MgMn2Ge4O12 in C2 by r2SCAN+U and HSE06 => stiffness matrix element C11 191 GPa, stiffness matrix element C12 81.6 GPa, stiffness matrix element C13 89.9 GPa, stiffness matrix element C22 171 GPa, stiffness matrix element C23 71.0 GPa, stiffness matrix element C33 196 GPa
Cu2CdGeSe2S2 in Fmm2, no. 42 by r2SCAN meta-GGA => stiffness matrix element C11 114 GPa, stiffness matrix element C12 38.0 GPa, stiffness matrix element C13 59.4 GPa, stiffness matrix element C22 124 GPa, stiffness matrix element C23 56.6 GPa, stiffness matrix element C33 87.7 GPa
CaRuO3 in P6_322, no. 182 by PBEsol+U => stiffness matrix element C11 264 GPa, stiffness matrix element C12 67.1 GPa, stiffness matrix element C13 63.7 GPa, stiffness matrix element C22 151 GPa, stiffness matrix element C23 79.8 GPa, stiffness matrix element C33 149 GPa
defect chalcopyrite HgAl2S4 by r2SCAN meta-GGA => stiffness matrix element C11 62.5 GPa, stiffness matrix element C12 29.8 GPa, stiffness matrix element C13 36.8 GPa, stiffness matrix element C33 63.2 GPa, stiffness matrix element C44 33.1 GPa, stiffness matrix element C66 31.3 GPa
Eu2GeS4 in P2_1, no. 4 by r2SCAN and HSE06 => stiffness matrix element C44 21.1 GPa, stiffness matrix element C55 27.4 GPa, stiffness matrix element C66 18.5 GPa, stiffness matrix element C15 -11.1 GPa, stiffness matrix element C25 0.2 GPa, stiffness matrix element C35 3.1 GPa
Li2VO2(PO4) in Pna2_1, no. 33 by r2SCAN meta-GGA => stiffness matrix element C11 105 GPa, stiffness matrix element C12 24.2 GPa, stiffness matrix element C13 48.4 GPa, stiffness matrix element C22 158 GPa, stiffness matrix element C23 34.2 GPa, stiffness matrix element C33 154 GPa
ZrSnSi2O7 in C2, no. 5 by r2SCAN meta-GGA => stiffness matrix element C11 280 GPa, stiffness matrix element C12 64.0 GPa, stiffness matrix element C13 96.0 GPa, stiffness matrix element C22 149 GPa, stiffness matrix element C23 102 GPa, stiffness matrix element C33 197 GPa
Sr2ZnBiSb in Cmc2_1, no. 36 by r2SCAN+rVV10 and r2SCAN => stiffness matrix element C11 83.5 GPa, stiffness matrix element C12 29.3 GPa, stiffness matrix element C13 26.3 GPa, stiffness matrix element C22 62.6 GPa, stiffness matrix element C23 24.8 GPa, stiffness matrix element C33 35.3 GPa
ordered Cd0.5Zn0.5Te in Cm, no. 8 by r2SCAN+rVV10 and r2SCAN => stiffness matrix element C46 5.4 GPa
Ag2BeGeO4 in I-4, no. 82 by r2SCAN meta-GGA => stiffness matrix element C16 1.6 GPa
Ag2CdSiTe3S in Cm, no. 8 by r2SCAN+rVV10 and r2SCAN => stiffness matrix element C44 17.6 GPa, stiffness matrix element C55 20.3 GPa, stiffness matrix element C66 9.1 GPa, stiffness matrix element C15 0.0 GPa, stiffness matrix element C25 1.4 GPa, stiffness matrix element C35 0.5 GPa
ScAlCO in P6_3mc, no. 186 by r2SCAN meta-GGA => stiffness matrix element C11 362 GPa, stiffness matrix element C12 83.6 GPa, stiffness matrix element C13 101 GPa, stiffness matrix element C33 375 GPa, stiffness matrix element C44 116 GPa
ordered Cd0.25Zn0.75S in P-43m, no. 215 by r2SCAN meta-GGA => stiffness matrix element C11 96.8 GPa, stiffness matrix element C12 61.8 GPa, stiffness matrix element C44 40.4 GPa
AgBS2 in P2_1, no. 4 by r2SCAN meta-GGA => stiffness matrix element C44 22.2 GPa, stiffness matrix element C55 10.5 GPa, stiffness matrix element C66 15.3 GPa, stiffness matrix element C15 -2.7 GPa, stiffness matrix element C25 3.7 GPa, stiffness matrix element C35 0.4 GPa
Cu2CdGeTe2S2 in C2 by r2SCAN meta-GGA => stiffness matrix element C46 0.4 GPa
ordered Hg0.5Zn0.5Se in Cm, no. 8 by r2SCAN+rVV10 and r2SCAN => stiffness matrix element C46 6.4 GPa
Cu3NbTe3S in R3m, no. 160 by r2SCAN+rVV10 and r2SCAN => stiffness matrix element C11 85.6 GPa, stiffness matrix element C12 27.9 GPa, stiffness matrix element C13 20.8 GPa, stiffness matrix element C33 62.7 GPa, stiffness matrix element C44 24.9 GPa, stiffness matrix element C14 2.1 GPa
Ca2AgBiS4 in Fmm2, no. 42 by r2SCAN meta-GGA => stiffness matrix element C11 100 GPa, stiffness matrix element C12 27.0 GPa, stiffness matrix element C13 38.5 GPa, stiffness matrix element C22 105 GPa, stiffness matrix element C23 25.1 GPa, stiffness matrix element C33 91.1 GPa
Ag2MgGeS4 in Pmn21 by r2SCAN meta-GGA => stiffness matrix element C11 77.9 GPa, stiffness matrix element C12 46.4 GPa, stiffness matrix element C13 38.2 GPa, stiffness matrix element C22 83.2 GPa, stiffness matrix element C23 49.2 GPa, stiffness matrix element C33 99.6 GPa
Ga3Al2P3S3 in Pmm2, no. 25 by r2SCAN meta-GGA => stiffness matrix element C44 35.7 GPa, stiffness matrix element C55 51.3 GPa, stiffness matrix element C66 17.1 GPa
SrLaPSe in R3m by r2SCAN+rVV10 and r2SCAN => stiffness matrix element C11 109 GPa, stiffness matrix element C12 31.3 GPa, stiffness matrix element C13 38.6 GPa, stiffness matrix element C33 93.5 GPa, stiffness matrix element C44 44.7 GPa, stiffness matrix element C14 12.7 GPa
Rb2PbO3 in Cmc2_1, no. 36 by r2SCAN meta-GGA => stiffness matrix element C11 70.1 GPa, stiffness matrix element C12 33.0 GPa, stiffness matrix element C13 13.5 GPa, stiffness matrix element C22 61.8 GPa, stiffness matrix element C23 31.5 GPa, stiffness matrix element C33 109 GPa
CaV4O10 in Pmm2, no. 25 by r2SCAN+U and HSE06 => stiffness matrix element C44 20.7 GPa, stiffness matrix element C55 31.9 GPa, stiffness matrix element C66 63.6 GPa
B2S2O9 in C2 by r2SCAN+rVV10 and r2SCAN => stiffness matrix element C11 190 GPa, stiffness matrix element C12 35.6 GPa, stiffness matrix element C13 17.6 GPa, stiffness matrix element C22 140 GPa, stiffness matrix element C23 8.2 GPa, stiffness matrix element C33 34.4 GPa